Simulation summary

## alpha-germanium, interstitial As atom (As_i), at the energy minimum of the migration path
HSE06 hybrid DFT results
remark: a rival form or path lies close; the same calculation in r2SCAN missed its lab check
relaxation volume of the defect with charge 0: 28.1 Å3

## α-titanium, Ga–vacancy pair (Ga_Ti–V_Ti), at the energy minimum of the migration path
RPBE results
remark: a rival form or path lies close; the same calculation in PBEsol missed its lab check
relaxation volume: -9.7 Å3

## zinc blende gallium monoarsenide, interstitial O atom (O_i), at the energy minimum of the migration path
DFT (PBEsol) results
remark: the same calculation in r2SCAN missed its lab check
relaxation volume of the defect with charge 0: 12.7 Å3

## 4H-carborundum, substitutional Y impurity at the Si site (Y_Si), energetically preferred configuration in each charge state
r2SCAN meta-GGA results
remark: not checked against measurements
relaxation volume of the defect with charge 0: 14.1 Å3
rate of change of formation energy with (001) in-plane biaxial tensile strain at charge 0: -419 meV/%
strain derivative of the defect formation energy for uniaxial stress along [100] (tensile strain positive), charge state 0, minimum over defect orientations: -173 meV/%
highest slope of formation energy vs. tensile strain among defect orientations, uniaxial stress along [100], charge 0: -156 meV/%

## scandium trialuminide (Pm-3m), substitutional Mg impurity at the Sc site (Mg_Sc)
r2SCAN meta-GGA results
Ω_rel (supercell size: 216 sites): 1.3 Å3
separation between the defect atom and its nearest Al neighbour: 2.88 Å
Bader charge of the Mg defect atom: 1.59 e

## titanium trialuminide (I4/mmm), diffusion of interstitial H, at the highest-energy saddle point for 3D diffusion, H coordinated by 3 Al
r2SCAN meta-GGA results
remark: rough, from a coarse k-mesh
relaxation volume: 2.7 Å3

## monoclinic hafnium(IV) oxide (P21/c), O vacancy (V_O), energetically preferred configuration in each charge state
HSE06 hybrid DFT results
remark: not checked against measurements
ΔV_rel (q = +1, EF = EV): -1.5 Å3
relaxation volume for q = +1, EF at the CBM: -1.5 Å3

## wurtzite AlN (P63mc), Y on Al's site next to interstitial H, in its lowest form at each charge
r2SCAN meta-GGA results
remark: not checked against measurements
ΔV_rel (q = +1, EF = EV): 14.4 Å3
relaxation volume for q = +1, EF at the CBM: 21.2 Å3
∂E^f/∂ε_biax, (001) plane, tensile ε > 0, q = +1, EF = VBM: -228 meV/%
rate of change of the formation energy with uniaxial-stress tensile strain along [100], q = +1, Fermi energy at the valence band edge, lowest value over orientations: -83 meV/%
formation energy change per unit tensile strain under [100] uniaxial stress, highest value over orientations, q = +1, EF at the valence band maximum: -77 meV/%